{"formula": "fluorite cadmium fluoride", "sg": "Fm-3m", "case": "on the lattice of CaF2", "xc": "DFT-PBE", "⟨dNN⟩ [Å]": 2.386, "mean distance between the cadmium site and the 8 closest atoms [Å]": 2.386}
{"formula": "rhombohedral ordered Ge0.2Si0.8C", "sg": "R3m", "case": "on the lattice of SnSi4C5", "xc": "DFT-PBE", "⟨dNN⟩ [Å]": 1.949, "mean distance between the germanium site and the 4 closest atoms [Å]": 2.005}
{"formula": "trigonal bismuth triiodide (BiI3)", "sg": "P-3", "case": "+3.6% biaxial strain in the (0001) plane, other dimensions held", "xc": "PBE+D3(BJ)", "⟨dNN⟩ [Å]": 3.104, "shortest center-to-vertex distance in the Bi coordination polyhedron [Å]": 3.102, "distance from Bi to its farthest first-shell neighbor [Å]": 3.122}
{"formula": "rutile-type cobalt(II) fluoride", "case": "+2.25% shear strain between [100] and [001]", "xc": "DFT-PBEsol", "⟨dNN⟩ [Å]": 1.977, "shortest center-to-vertex distance in the Co coordination polyhedron [Å]": 1.977, "distance from Co to its farthest first-shell neighbor [Å]": 2.054}
{"formula": "Hg3S2Se", "sg": "C2", "case": "+2% biaxial strain in the (001) plane, other dimensions held", "xc": "PBE+D3(BJ)", "⟨dNN⟩ [Å]": 2.420, "shortest center-to-vertex distance in the S coordination polyhedron [Å]": 2.388, "distance from S to its farthest first-shell neighbor [Å]": 2.413}
{"formula": "monoclinic GeSi2", "sg": "C2/m", "case": "+3.6% uniaxial strain along [100], other dimensions held", "xc": "DFT-PBEsol", "⟨dNN⟩ [Å]": 2.392, "shortest center-to-vertex distance in the Si coordination polyhedron [Å]": 2.374, "distance from Si to its farthest first-shell neighbor [Å]": 2.434}
{"formula": "molybdenum ditelluride (MoTe2)", "case": "2D form, -0.5% biaxial strain in its plane", "xc": "DFT-PBE", "⟨dNN⟩ [Å]": 2.739, "thickness t measured between outermost atomic centres [Å]": 3.638, "shortest center-to-vertex distance in the Mo coordination polyhedron [Å]": 2.739, "distance from Mo to its farthest first-shell neighbor [Å]": 2.739}
{"formula": "rhombohedral SnZnTe2", "sg": "R-3m", "case": "on the lattice of PbZnTe2", "xc": "DFT-PBEsol", "⟨dNN⟩ [Å]": 2.969, "mean distance between the tin site and the 6 closest atoms [Å]": 3.145}
{"formula": "HfSeTe", "case": "2D form", "xc": "DFT-PBE", "⟨dNN⟩ [Å]": 2.753, "thickness t measured between outermost atomic centres [Å]": 3.336, "lattice parameter a [Å]": 3.867, "mean distance between the hafnium site and the 6 closest atoms [Å]": 2.791}
{"formula": "monoclinic ordered HgS0.5Se0.5", "sg": "Cm", "case": "on the lattice of Cd2SSe", "xc": "DFT-r2SCAN", "⟨dNN⟩ [Å]": 2.576, "mean distance between the mercury site and the 4 closest atoms [Å]": 2.604}
{"formula": "hexagonal Lu2GaScO6", "sg": "P-6m2", "case": "+1.5% shear strain between [11-20] and [1-100]", "xc": "DFT (LDA)", "⟨dNN⟩ [Å]": 2.010, "shortest center-to-vertex distance in the Sc coordination polyhedron [Å]": 1.988, "distance from Sc to its farthest first-shell neighbor [Å]": 2.050}
{"formula": "rhombohedral ordered SnTe1.5S0.5", "sg": "R-3m", "case": "on the lattice of Sn2Se3S", "xc": "DFT-r2SCAN", "⟨dNN⟩ [Å]": 2.745, "mean distance between the tellurium site and the 3 closest atoms [Å]": 2.882}